crystal; system; method; Al-C distance in the transition state (breaking bond) [Å]; magnitude of the transition state's imaginary frequency (rigid slab) [cm-1]; net Bader charge on the adsorbate in the transition state [e]; zero-point correction to the forward barrier [eV]
reaction Al(dmap)(CH3)2* → Al(dmap)(CH3)* + CH3* on Al-terminated θ-CuAl2(001); dmap: 1-dimethylamino-2-propoxide; rev-vdW-DF2; 2.67; 93; -0.66; 0.00